DFT results

compound	symmetry	case	method	remark	result
amorphous SiO₂ slab bearing 4.1 OH per square nanometer of surface	-	band of the bend of OH bonded to Si (mixed with the Si-O stretch of OH bonded to Si; motion of the slab's own bonds; one mode per cell) at the reacting site after the step O-H* + SiHCl3 → O-SiHCl2* + HCl, 1.5 nm² surface cell	r²SCAN+rVV10	such values missed their lab check in r2SCAN+rVV10; one small patch, and a learned potential made the glass; the product may have lower forms	vibrational frequency in the harmonic approximation 899 cm⁻¹
Si(111) with 100% of its topmost atoms present as Si–H (one H each)	-	band of the bend of SiH bonded to three Si (8 modes per cell) at the reacting site after the step Si-H* + SiMe3(NMe2) → Si-SiMe3* + HNMe2, 1.2 nm² surface cell	r²SCAN+rVV10	the product may have lower forms	ω_harm (intensity-weighted mean) 636 cm⁻¹; harmonic frequency with H replaced by D 472 cm⁻¹
hydroxyl-terminated α-Al₂O₃(0001) (15.3 μ-OH/nm²)	-	band of the O-H stretch of weakly hydrogen-bonded OH bonded to two Al (the higher in wavenumber of 2 such; one mode per cell) at the reacting site before the step O-SiMe3* + Al2Me6 → O-Al2Me5* + SiMe4 (earlier: SiMe3(NMe2) binds at O-H and loses NMe2 as HNMe2), 1.4 nm² surface cell	DFT (PBEsol)	such values missed their lab check in r2SCAN+rVV10	vibrational frequency in the harmonic approximation 3744 cm⁻¹
β-Si₃N₄(0001) with 6.0 NH₂/nm² and 6.0 NH/nm²	-	band of the rock of NH2 bonded to Si (3 modes per cell) at the reacting site before the step N-H* + RuCp2 → N-Ru(C5H5)* + CpH, 1.5 nm² surface cell	HSE06-D3(BJ)	such values missed their lab check in r2SCAN+rVV10	ω_harm (intensity-weighted mean) 887 cm⁻¹
pristine Ir(111) slab	-	band of the symmetric N-C stretch of CH3 bonded to N (one mode per cell) at the reacting site before the step SiMe3* → SiMe2* + Me* (earlier: SiMe3(NMe2) dissociates at its bond to NMe2), 1.0 nm² surface cell	rev-vdW-DF2	such values missed their lab check in r2SCAN+rVV10	vibrational frequency in the harmonic approximation 889 cm⁻¹
pristine Ru(0001) slab	-	band of the umbrella of CH3 bonded to Ru and Si (2 modes per cell) at the reacting site after the step SiHMe3 → SiMe3* + H*, 1.0 nm² surface cell	DFT (PBEsol)	such values missed their lab check in r2SCAN+rVV10; the product may have lower forms	ω_harm (intensity-weighted mean) 1269 cm⁻¹
Ge(111) with 100% of its topmost atoms present as Ge–H (one H each)	-	band of the rock of CH3 bonded to Si (the highest in wavenumber of 3 such; 3 modes per cell) at the reacting site after the step Ge-H* + SiMe3(NMe2) → Ge-SiMe3* + HNMe2, 1.2 nm² surface cell	r²SCAN+rVV10	the product may have lower forms	ω_harm (intensity-weighted mean) 848 cm⁻¹; harmonic frequency with H replaced by D 701 cm⁻¹
2H-WS₂	P6₃/mmc	W vacancy adjacent to interstitial H, 2H polytype, at the measured lattice, charge -2, Cs symmetry, local vibrational mode: the highest of 3, mainly a stretch of S-H	DFT (PBEsol)	-	vibrational frequency in the harmonic approximation 2396 cm⁻¹
AlN(101̄0) with 1 ML OH atop surface Al and 1 ML H atop surface N (one per site)	-	band of the rock of CH3 bonded to Si (mixed with the antisymmetric Si-C stretch of CH3 bonded to Si; the lower in wavenumber of 2 such; 2 modes per cell) at the reacting site after the step O-H* + SiMe3(NMe2) → O-SiMe3* + HNMe2, 0.9 nm² surface cell	rev-vdW-DF2	the product may have lower forms	ω_harm (intensity-weighted mean) 734 cm⁻¹
amorphous InGaZnO4 with 6.9 OH per nm²	-	band of the bend of OH bonded to two Zn (mixed with the Mo-O stretch of O bonded to Ga and Mo; one mode per cell) at the reacting site before the step O-H* + O-MoO2Cl* → (O)2MoO2* + HCl (earlier: MoO2Cl2 binds at O-H and loses Cl as HCl), 1.2 nm² cell	DFT (PBEsol)	such values missed their lab check in r2SCAN+rVV10; one small patch, and a learned potential made the glass	vibrational frequency in the harmonic approximation 778 cm⁻¹
zinc-blende GaAs	F-43m	Te on As's site next to interstitial H, charge 0, C3v symmetry, local vibrational mode: the highest of 2, mainly a stretch of Ga-H	RPBE at r²SCAN's lattice	-	harmonic vibrational frequency (64-site supercell, single k-point) 1599 cm⁻¹
zinc blende InP	-	substitutional N on the P site adjacent to interstitial H, charge +1, C3v symmetry, local vibrational mode: the highest of 4, mainly a stretch of N-H	HSE06 at r²SCAN's lattice	-	harmonic vibrational frequency (64-site supercell, single k-point) 3415 cm⁻¹